Simulation summary

Compound  Space group  Functional  Theoretical band gap [eV]
CsAcSeTe  R3m  PBE0  3.4